Calculated properties

formula & space group & theory & remark & result \\
\hline
tetragonal BaCu2Bi2 & P4/nmm & HISS & doubtful & density of states within about 0.2 eV of the Fermi level 0.281 states/eV per atom \\
tetragonal PtAg2Au & P4/mmm & r2SCAN & - & density 15.10 g/cm³; mean distance to the nearest neighbour 2.831 Å; mean distance from Ag to its 12 nearest neighbours 2.870 Å; mean distance from Au to its 12 nearest neighbours 2.870 Å \\
tetragonal La5YAu4Ga2 & I4mm & r2SCAN & - & lowest optical phonon at the zone centre (negative if imaginary) 23.49 cm⁻¹ \\
orthorhombic KTlAgTaSe4 & I222 & r2SCAN & - & volume 27.9 Å³/atom \\